Calculated properties

B2GP-PLYP-D3(BJ)//ωB97X-D3(BJ) run on formation of the FeH(CO)4⁺/H⁻ ion pair in electron collisions with free FeH2(CO)4 molecules (remark: not checked against measurements; the double hybrid and the other functionals disagree) finished: thermochemical threshold energy at 0 K = 11.17 eV
r²SCAN run on amorphous InGaZnO4 of low density (5.24 g/cm³), O atom (bonded to 1 In, 1 Ga and 1 Zn; 2.89 Å from the defect) at interstitial H (charge -1; as H on metal; nearest metals Ga at 1.6 Å, Ga at 1.8 Å, Ga at 2.6 Å, Zn at 2.7 Å and Zn at 3.4 Å) (remark: not checked against measurements; a learned potential made the glass; usually not the lowest form at this charge; without the cell's charged background, about 0.2 eV higher per unit of positive charge; with the core hole its sign may differ) finished: initial-state O 1s binding-energy shift (relative to its element's mean in the defect-free film) = -0.55 eV, initial-state O 1s binding-energy shift (relative to the same atom without the defect) = -0.04 eV
r2SCAN with semicore states run on In-Zn-O in the amorphous phase (In:Zn at. ratio 1:3), O atom (bonded to 1 In and 3 Zn at 1.90 to 2.13 Å), quenched sample no. 2, free of defects (remark: such values missed their lab check; a learned potential made the glass) finished: quadrupole coupling C_Q of ¹⁷O = 1.76 MHz
rev-vdW-DF2 + harmonic transition-state theory run on F diffusion into the Si-terminated CoSi2(111) surface, most weakly bound atom of a 10.1 atoms/nm² F adlayer (5 per cell), the rest remaining adsorbed, from its most stable subsurface site within 2.58 Å of the surface to its most stable site at a depth of 2.58–5.16 Å (remark: not checked against measurements; the thin clean slab is slightly more stable with its upper planes slid; a whole plane shifted sideways, so it may depend on the slab's size; metastable, as a structure with a displaced host atom lies lower) finished: log10 of the rate constant in s⁻¹ (200 °C) = 7.4, log10 of the rate constant in s⁻¹ (300 °C) = 8.4, log10 of the rate constant in s⁻¹ (400 °C) = 9.0
r2SCAN on HSE06 geometries run on diamond cubic Si [Fd-3m], Se on Si's site, charge +1, spin 1/2, about Td symmetry, nucleus: Si with 4 Si at 2.36 Å, 5.83 Å from the atom with the most spin, mean of 12 alike (remark: the isotropic part lacks core polarization) finished: isotropic ²⁹Si hyperfine coupling a = -13.0 MHz, axial ²⁹Si hyperfine coupling b (A∥ = a + 2b) = -0.43 MHz
PBEsol run on 4H-SiC [P63mc], Mg migration by the interstitial mechanism, path: the lowest for long-range travel within one plane, charge +2 (remark: not checked against measurements) finished: migration barrier = 2.38 eV, migration volume (positive if pressure raises the barrier) = 4.0 Å³, slope of the migration barrier with tensile biaxial strain in the (001) plane = 86 meV/%, slope of the migration barrier with tensile strain under uniaxial stress along [100] (minimum over orientations) = 19 meV/%, slope of the migration barrier with tensile strain under uniaxial stress along [100] (maximum over orientations) = 60 meV/%
r2SCAN-D4//ωB97X-D3(BJ) run on gas-phase dissociation acnac → CH3C(O)CHC(CH3)NCH2 + H, parent molecule: the neutral radical of the 4-methylamino-3-penten-2-onato ligand (remark: not checked against measurements) finished: bond dissociation energy at 0 K = 2.09 eV
CCSD(T)//ωB97X-D3(BJ) run on electron-impact cracking of NbOF3 gas to NbOF2⁺ + F + 2e⁻ (remark: not checked against measurements; some of this molecule's thresholds have a large triples correction) finished: thermochemical threshold energy at 0 K = 15.03 eV